Calculated properties

Compound & Space group & System & Method & Electronic DOS in a window of about ±0.4 eV centered on the Fermi energy [states/eV per atom] \\
\hline
TaMoS$_2$Se$_2$ & P3m1 & Cl replacing Se (ClSe) (next to 3 Mo), 1 of 8 replaced & DFT (LDA) & 0.485 \\